Simulation summary

crystal & case & theory & remark & result \\
\hline
dried amorphous SiO2, with strained, exposed Si and 1.4 free OH per nm² & C atom (bonded to 2 H and 2 C; C-C 1.52 to 1.54 Å) of intact adsorbed BuPO3H2, coverage 0.69 per nm² & HSE06 ΔSCF on r2SCAN+rVV10 geometries & its lab check passed, but had no case like this; one small patch, and a learned potential made the glass; the surface is metastable, as it has a lower form; at best metastable, as a reacted form is lower & BE(C 1s) relative to E_vac of the surface prior to adsorption (single-line experimental calibration) 291.40 eV \\
Ru(0001), with a full layer of H in fcc hollows & C atom (in C8H25MoN4; bonded to 3 H and N; one of 8 alike) of reacted Mo(NMe2)4 (turned into C8H25MoN4 (with H from the slab, on Ru)), coverage 0.99 per nm² & PBEsol ΔSCF on r2SCAN+rVV10 geometries & its lab check passed, but had no case like this; other products may be lower & C 1s XPS peak position on a Fermi-referenced binding-energy scale calibrated with one measured line 285.54 eV \\
hydroxylated monoclinic HfO2(-111), with 2.3 terminal OH and 2.3 bridging OH per nm² & C atom (bonded to 3 H and Ga; C-Ga 1.97 Å) of intact adsorbed GaMe3, coverage 0.76 per nm² & r2SCAN ΔSCF on r2SCAN+rVV10 geometries & its lab check passed, but had no case like this & BE(C 1s) relative to E_vac of the surface prior to adsorption (single-line experimental calibration) 288.33 eV \\